## orthorhombic antipolar HfO2 (space group No. 61, Pbca) containing erbium on 6.25% of its cation sites and charge-balancing oxygen vacancies on 1.56% of its O sites, on a (111) polar-phase template at -2% epitaxial strain, in its own energetically favored orientation, one Hf30Er2O63 quasirandom configuration
r²SCAN+rVV10 results
average Bader charge of Er: 2.21 e
average Bader charge of Hf: 2.72 e
average Bader charge of O: -1.37 e